DFT results

Formula, Symmetry, System, Method, Remark, Result
Ag₂La₂O₁₀Si₃, "I4/mmm, #139", -, PBEsol, without LO-TO splitting, highest optical phonon frequency at Γ 985 cm-1
CFe₃Hg, "Pm3̄m, #221", -, LDA (VWN), -, calculated E_g 0.00 eV
Al₂C₄Mo₃Ti₃, "P3m1, #156", (101̄0)-plane biaxial strain: -2%, PBE, -, c-axis lattice parameter 18.32 angstrom; ρ_calc 6.087 g/cm^3; nearest-neighbor distance averaged over all atoms 2.198 angstrom; d_min(Mo–first shell) 2.086 angstrom; longest center-to-vertex distance in the Mo coordination polyhedron 2.218 angstrom; strain perpendicular to the (101̄0) plane 1.346 %
TiAl (titanium aluminide), "P6̄m2, #187", (112̄0)-plane biaxial strain: -0.8%, EAM (force field), -, mean atomic volume 17.5 Å^3/atom